DFT results

With r2SCAN ΔSCF on r2SCAN+rVV10 geometries, we obtain for a surface Cu atom (bonded to H and 9 Cu; level with the adsorbate-free surface's top heavy atom; one of 2 alike) beside reacted H2 (split into 2 × H (on Cu)) on bare Cu(111) slab (adsorbed at an areal density of 1.14/nm²) (remark: other products may be lower) a core-level Cu 2p3/2 binding energy (from the Fermi level, calibrated to one measured line) of 932.86 eV, a core-level Cu 2p3/2 binding-energy shift (relative to the substrate's own line) of 0.06 eV, an initial-state part of the Cu 2p3/2 shift (relative to the substrate's own line) of 0.08 eV and a final-state (screening) part of the Cu 2p3/2 shift (relative to the substrate's own line) of -0.02 eV.